Calculated properties

DD-r2SCAN + one-dimensional multiphonon theory with HSE06 coupling run on beta-Si3N4 (space group P63/m, no. 176), Ir(i), total spin moment of 1 μB in the 0 charge state and 0 μB in the -1 charge state (remark: from an extrapolated curve; other routes probably dominate; such values missed their lab check badly, and real capture can be far faster) finished: direct multiphonon capture cross-section at 300 K (hole capture at charge -1) = 3e-24 cm²
DD-r2SCAN + one-dimensional multiphonon theory with HSE06 coupling run on monoclinic HfO2, Au(Hf), total spin moment of 1 μB in the -4 charge state and 0 μB in the -5 charge state (remark: it has rearranged away from the named sites; one charge is never the lowest (negative U); an unsure charge correction; other routes probably dominate; the repulsion is overstated; such values missed their lab check badly, and real capture can be far faster) finished: direct multiphonon capture cross-section at 300 K (electron capture at charge -4) = 6.6e-23 cm²